Calculated properties

crystal & case & method & remark & highest harmonic vibrational frequency of the defect atoms (host fixed) [cm⁻¹] & Bader effective charge of that Cl [e] \\
\hline
Cl_i in a-InGaZnO$_4$ (quench rate 3 K/ps) & charge -1, as a chloride ion, with Cl bonded to Ga at 2.47 Å, In at 2.55 Å, Zn at 2.75 Å & r2SCAN & a learned potential made the glass & 261 & -0.67 \\